crystal; symmetry; system; theory; longest Lu–X distance (X = first-shell neighbor) [Å]; strain perpendicular to the (001) plane [%]
Lu₆Se₅; C2/m, monoclinic; +1.6% biaxial strain in the (001) plane; DFT (r2SCAN); 2.936; -1.585